Calculated properties

1. Zr3ZnC in Cmcm: r²SCAN ΔEf -0.59 eV/atom
2. Sr2Pd3Ga in P63/mmc: r²SCAN lightness (L*) 75, CIE a* 7, CIE 1976 b* coordinate -1, chroma C* 7
3. Ca2ZnO2Br2 in I4/mmm: r²SCAN+rVV10 shortest Zn–O bond length 1.97 angstrom, shortest Ca–O bond length 2.48 angstrom, shortest Zn–Br bond length 2.86 angstrom
4. InTa5S8 in C2/m: r²SCAN bare conduction-electron plasma energy Ep 2.39 eV, smallest principal Drude plasma energy ħω_p 1.17 eV, lowest plasmon energy 21.44 eV, fraction of incident sunlight absorbed by an opaque specimen 59 %, luminous transmittance T_lum for a 10 nm thin film 40 %, width of the hyperbolic frequency range 0.06 eV
5. AgCrTiSe4 in Ima2: r²SCAN number of electrons in occupied 4p states per Se atom 4.7, Se 4p-band center vs. VBM (occupied states) -3.20 eV
6. KCdAs in P4/nmm: r²SCAN+rVV10 shifted to the HSE06 gap static index of refraction (electronic only) 3.00, ε_inf 8.97, refractive index at 589 nm 3.40, long-wavelength Δn 0.227, birefringence value (Δn) at λ = 589 nm 0.104, optical absorption edge at 1 μm⁻¹ (direct transitions only) 0.96 eV
7. Nb4AlC3 in P63/mmc: r²SCAN reflectivity for light of wavelength 450 nm 56 %, reflectivity for light of wavelength 550 nm 56 %, reflectivity for light of wavelength 633 nm 58 %, reflectivity for light of wavelength 650 nm 58 %
8. La5Ir2Ag2 in Cmce: r²SCAN bare plasma frequency ωpl 2.34 eV, √⟨v_F²⟩ 2.35 ×10⁵ m/s, electrical resistivity times electron MFP 23.6 ×10⁻¹⁶ Ω m², smallest principal plasma frequency 1.96 eV, ħω_p (max) 2.69 eV, ρλ along the most favorable axis 19.5 ×10⁻¹⁶ Ω m²
9. MgPd5Pt2 in Pbam: r²SCAN shortest Mg–Pd bond length 2.73 angstrom, shortest Pd–Pt bond length 2.75 angstrom
10. YScMg4 in Immm: r²SCAN resistivity × MFP, worst axis 25.9 ×10⁻¹⁶ Ω m²
11. ordered Cs2K0.5Li0.5GaF6 in R-3m: r²SCAN electric field gradient Vzz at K -0.147 ×10²¹ V/m², K quadrupolar asymmetry parameter ηQ 0.00, absolute value of the nuclear quadrupole coupling constant of potassium 0.214 MHz, highest K NQR frequency 0.107 MHz, electric field gradient Vzz at Li 0.088 ×10²¹ V/m², Li quadrupolar asymmetry parameter ηQ 0.00
12. Zr4RuCu3 in P4/mmm: r²SCAN electric field gradient Vzz at Zr 2.10 ×10²¹ V/m², Zr quadrupolar asymmetry parameter ηQ 0.45, absolute value of the nuclear quadrupole coupling constant of zirconium 8.92 MHz, highest Zr NQR frequency 2.58 MHz, electric field gradient Vzz at Ru -2.64 ×10²¹ V/m², Ru quadrupolar asymmetry parameter ηQ 0.00
13. MnSc2SnO6 in R3: r²SCAN+U VB1–VB2 splitting in the spin channel of the VBM 0.05 eV
14. Y2GaSn in Amm2: r²SCAN absorptive part ε2 of the interband dielectric function averaged from 800 to 2500 nm 18
15. Ca2Ni3As4 in P4mm: r²SCAN calculated energy gap 0.00 eV
16. Ti6Ni16Ge7 in Fm-3m: r²SCAN lightness (L*) 79, CIE a* 3, CIE 1976 b* coordinate 1, chroma C* 3